Laves phase U2Fe3Ge by DFT (r2SCAN) -> permittivity at 633 nm (ε1) -2.8, permittivity at 633 nm (ε2) 30
Y-Pd-Al compound Y2Pd3Al5 in Ibam by DFT (r2SCAN) -> permittivity at 633 nm (ε1) -2.2, permittivity at 633 nm (ε2) 14
RbUPuO6 (rubidium uranium plutonium oxide) in C2/m by r2SCAN+U -> mean Bader basin volume (Rb) 32.6 Å³, mean Bader basin volume (U) 14.3 Å³, mean Bader basin volume (Pu) 14.9 Å³, mean Bader basin volume (O) 17.6 Å³
α-SnF2 in C2/c by DFT (r2SCAN) -> electron mass (at 5° from c) 0.66 m_e, electron mass (at 5° from the normal to the bc plane) 0.91 m_e, electron mass (along b) 1.7 m_e
Ca2Pd3Al4Si (calcium palladium aluminum silicide) in P-4m2 by DFT (r2SCAN) -> mean Bader basin volume (Ca) 13.9 Å³, mean Bader basin volume (Pd) 31.1 Å³, mean Bader basin volume (Al) 10.0 Å³, mean Bader basin volume (Si) 26.2 Å³
BaZnAlGe2 (barium zinc aluminum germanide) in I-4m2 by DFT (r2SCAN) -> reflectance (450 nm) 51 %, reflectance (550 nm) 45 %, reflectance (633 nm) 41 %, reflectance (650 nm) 41 %
Y2HgI6 (yttrium mercury iodide) in P-31m by r2SCAN+rVV10 -> mean Bader basin volume (Y) 15.8 Å³, mean Bader basin volume (Hg) 43.6 Å³, mean Bader basin volume (I) 51.4 Å³
CrGeRuO6 in P42nm by r2SCAN+U -> mean electron effective mass 3.20 electron masses